r2SCAN predicts that Ar migration by the interstitial mechanism in OsAl (Pm-3m) (at the highest saddle for diffusion in three dimensions, Ar next to 3 Os and 2 Al, host Os displaced off the lattice sites) has a nearest Ar–Os separation of 2.13 angstrom, a nearest Ar–Al separation of 2.18 angstrom, an Ar offset from the closest perfect-lattice Os position (a vacancy) of 1.37 angstrom and a jump length λ of the argon atom of 1.59 angstrom.